r2SCAN meta-GGA gives Y2HfIr4Si3 (P-4m2, No. 115) an interband ε2 (0.5 eV) of 37, an interband ε2 (0.75 eV) of 27, an interband ε2 (1 eV) of 27, an interband ε2 (1.25 eV) of 22, an interband ε2 (1.5 eV) of 14 and an interband ε2 (2 eV) of 13. r2SCAN meta-GGA predicts that MnNi2Cu (P4/mmm, No. 123) has an interband ε2 (0.5 eV) of 25, an interband ε2 (0.75 eV) of 19, an interband ε2 (1 eV) of 21, an interband ε2 (1.25 eV) of 25, an interband ε2 (1.5 eV) of 26 and an interband ε2 (2 eV) of 29. r2SCAN+rVV10 predicts that Hg4TeSe2S (I-42m) has an interband ε2 (0.5 eV) of 4.5, an interband ε2 (0.75 eV) of 4.3, an interband ε2 (1 eV) of 4.2, an interband ε2 (1.25 eV) of 4.2, an interband ε2 (1.5 eV) of 4.5 and an interband ε2 (2 eV) of 7.0. r2SCAN meta-GGA gives BaLa3Al2 (Pmc21, No. 26) an interband ε2 (0.5 eV) of 54, an interband ε2 (0.75 eV) of 49, an interband ε2 (1 eV) of 43, an interband ε2 (1.25 eV) of 36, an interband ε2 (1.5 eV) of 29 and an interband ε2 (2 eV) of 23. r2SCAN meta-GGA gives SrAg10In2 (Fmmm, No. 69) an interband ε2 (0.5 eV) of 118, an interband ε2 (0.75 eV) of 83, an interband ε2 (1 eV) of 52, an interband ε2 (1.25 eV) of 29, an interband ε2 (1.5 eV) of 20 and an interband ε2 (2 eV) of 9.4. r2SCAN meta-GGA predicts that Sc6Pd5Cu (Immm, No. 71) has an interband ε2 (3 eV) of 4.7 and an interband ε2 (5 eV) of 13. r2SCAN meta-GGA gives NiAuAs2 (P-3m1, No. 164) an interband ε2 (3 eV) of 15 and an interband ε2 (5 eV) of 6.9. r2SCAN meta-GGA predicts that Sc2RuGa (P4/mmm, No. 123) has an interband ε2 (0.5 eV) of 34, an interband ε2 (0.75 eV) of 11, an interband ε2 (1 eV) of 15, an interband ε2 (1.25 eV) of 15, an interband ε2 (1.5 eV) of 19 and an interband ε2 (2 eV) of 22.